Simulation summary

DFT-r2SCAN gives one nitrogen atom introduced into the amorphous Ta4N5 structure (mean across supercells) (remark: not checked against measurements; an unconverged hop may be higher; exchange with the host's own atoms wasn't searched, and may be easier; a learned potential made the glass) a zero-point correction to the activation energy of permeation (from N2 gas) of 0.01 eV.

DFT-r2SCAN gives an extra F atom in amorphous Ti35Al15N50 (mean over cells) (remark: not checked against measurements; the glass itself settled at a saddle, which makes this unsure; a learned potential made the glass) a zero-point correction to the activation energy of permeation (from F2 gas) of 0.02 eV.

DFT-r2SCAN predicts that an extra F atom in amorphous MoN (mean over cells) (remark: not checked against measurements; a learned potential made the glass) has a zero-point correction to the activation energy of permeation (from F2 gas) of 0.02 eV.

DFT-r2SCAN predicts that one oxygen atom introduced into the amorphous Ru70Ta30 structure (mean across supercells) (remark: not checked against measurements; a learned potential made the glass) has a zero-point correction to the activation energy of permeation (from triplet O2 gas) of 0.01 eV.

DFT-r2SCAN predicts that one oxygen atom introduced into the amorphous Ir45Ta55 structure (mean across supercells) (remark: not checked against measurements; a learned potential made the glass) has a zero-point correction to the activation energy of permeation (from triplet O2 gas) of 0.02 eV.

DFT-r2SCAN gives one oxygen atom introduced into the amorphous Ta50N32O18 structure (mean across supercells) (remark: not checked against measurements; the chain of hops may not join up in DFT; exchange with the host's own atoms wasn't searched, and may be easier; a learned potential made the glass) a zero-point correction to the activation energy of permeation (from triplet O2 gas) of 0.02 eV and a zero-point correction to the activation energy of diffusion of -0.02 eV.

DFT-r2SCAN gives one oxygen atom introduced into the amorphous Ta50Si20N30 structure (mean across supercells) (remark: not checked against measurements; a learned potential made the glass) a zero-point correction to the activation energy of permeation (from triplet O2 gas) of 0.02 eV.

DFT-r2SCAN gives one oxygen atom introduced into the amorphous Ta50C25N25 structure (mean across supercells) (remark: not checked against measurements; a saddle's energy may be too low, if the glass itself settled; a learned potential made the glass) a zero-point correction to the activation energy of permeation (from triplet O2 gas) of 0.02 eV.

DFT-r2SCAN predicts that one fluorine atom introduced into the amorphous WSi2 structure (mean across supercells) (remark: not checked against measurements; a cell of the glass isn't fully settled; an unconverged hop may be higher; a learned potential made the glass) has a zero-point correction to the activation energy of permeation (from F2 gas) of 0.01 eV.

DFT-r2SCAN predicts that an extra Cl atom in amorphous Ti42Si8N50 (mean over cells) (remark: not checked against measurements; the glass itself settled at a saddle, which makes this unsure; a learned potential made the glass) has a zero-point correction to the activation energy of permeation (from Cl2 gas) of 0.03 eV.